DFT results

Q: What does DFT-r2SCAN give for a neutral missing boron atom in calcite-type InBO3 (relative to the pure elements, supercell of 40 atoms)?
A: The ΔEf is 11.13 eV.

Q: What does DFT-PBEsol give for neutral aluminum on the silver site (site 3 of 4) in AgAl [Pm] (in the silver-rich limit, using a cell of 32 atoms)?
A: The ΔEf is 0.31 eV.

Q: What does DFT-PBE give for a neutral missing lutetium atom in Lu2CdSe4 [Fd-3m] (relative to the pure elements, supercell of 28 atoms) (remark: doubtful: it includes the strain energy of another functional's geometry)?
A: The ΔEf is 7.25 eV.

Q: What does DFT (LDA) give for a neutral missing arsenic atom in luzonite-type InGa3As4 (relative to the pure elements, supercell of 32 atoms) (remark: doubtful: it includes the strain energy of another functional's geometry)?
A: The ΔEf is 2.99 eV.

Task: estimate the DFT-PBEsol result for a neutral C vacancy (4-fold site) in MoSiC2 [R3m] (28-atom cell, from the pure elements) (remark: doubtful: it includes the strain energy of another functional's geometry).
Answer: ΔEf 0.21 eV

Q: What does PET-OMat-S (machine-learned potential) give for a neutral missing molybdenum atom in WMoN2 [P63/mmc] (relative to the pure elements, supercell of 32 atoms)?
A: The ΔEf is -0.35 eV.

Q: What does WC give for a neutral missing titanium atom (site 1 of 2) in NASICON-type CaTi4P6O24 (relative to the pure elements, supercell of 35 atoms) (remark: doubtful: it includes the strain energy of another functional's geometry)?
A: The ΔEf is 17.17 eV.

Task: estimate the MACE-MPA-0 (machine-learned potential) result for a neutral native nitrogen interstitial in ε-Ni3N (in the nickel-rich limit, using a cell of 24 atoms).
Answer: ΔEf 2.68 eV